DFT results

thermal ALD of Ru on Ru(0001) from Ru(dmpd)2, then O3, then H2 (doses: 10 Pa for 2 s then 100 Pa for 10 s then 100 Pa for 10 s, with 5 s purges, dmpd: 2,4-dimethylpentadienyl) was studied in a mean-field microkinetic model on RPBE//rev-vdW-DF2 (worse than guessing on published processes) (remark: this model missed its lab check; the model has no sink for the precursor's carbon, so any that stays limits growth; no growth of Ru; that may be false, as this functional puts deposition too far uphill), where its net growth per cycle of ruthenium at a deposition temperature of 200 °C equals 0.00 atoms/nm² and its net growth per cycle of ruthenium at a deposition temperature of 300 °C equals 0.00 atoms/nm².